Computed values

formula  space group  functional  remark  energy of mixing from Ba4Se3Te and Sr4Se3Te in the Pmmm structure [meV/atom]
Sr₂Ba₂Se₃Te  Pmmm  HSE06 hybrid DFT  doubtful: it includes the strain energy of another functional's geometry  32.85